1. ScIrSb in F-43m: r2SCAN meta-GGA volume-specific absorption cross-section σ_abs/V of a small sphere in H₂O (400–700 nm) 6.5 μm²/μm³, volume-specific absorption cross-section σ_abs/V of a small sphere in H₂O (700–1350 nm) 15 μm²/μm³
2. Ge4NbTa in #12: r2SCAN meta-GGA volume-specific absorption cross-section σ_abs/V of a small sphere in H₂O (400–700 nm) 9.2 μm²/μm³, volume-specific absorption cross-section σ_abs/V of a small sphere in H₂O (700–1350 nm) 4.4 μm²/μm³